Simulation summary

Formula & Space group & System & Theory & Remark & Result \\
\hline
CdHgZnSe3 & Cm & - & HSE06 & - & directionally averaged hole effective mass (harmonic mean) 0.204 m₀; energy of mixing ΔE_mix (reference states: Hg2ZnSe3 and Cd2ZnSe3, both in space group P3m1) 1.147 meV per atom \\
Na3Li2I5 & Imm2 & - & PBEsol & - & lowest Γ-point phonon frequency excluding acoustic modes (imaginary reported as negative) 21.83 cm^-1; average high-frequency dielectric constant 3.393; long-wavelength refractive index n∞ averaged over polarisation directions 1.842 \\
MgS2Se2Zn3 & R3m, rhombohedral & uniaxial strain ε = -0.5% along [0001] & r2SCAN+D3(BJ) & - & strain energy per atom 0.180 meV per atom; tension-positive uniaxial stress -0.536 GPa \\
Ba2Cl6Sr & P-62m, hexagonal & +1.5% [1-100]/[0001] shear strain & r2SCAN & - & strain energy per atom 0.401 meV per atom; shear stress 0.307 GPa \\
Zr3SiO & Cmcm & - & PBEsol & without LO-TO splitting & top zone-centre optical mode 468 cm^-1 \\
BaSrF2 & R-3m & - & PET-MAD-S 1.6 (machine-learned potential) & - & cell volume per atom 28.4 Å³ per atom \\
ZnO2 (zinc peroxide) & Pa-3, cubic & - & r2SCAN+D4 & - & cell volume per atom 9.6 Å³ per atom \\
Ge4SSe2Te & C2/m, monoclinic & - & PBEsol & - & cell volume per atom 21.9 Å³ per atom \\